At the r²SCAN+U level, NaNi2NpO6 (space group R3) shows an effective mass of holes in the a–b plane of 12 m_e and a hole effective mass along the c axis of 16 m_e.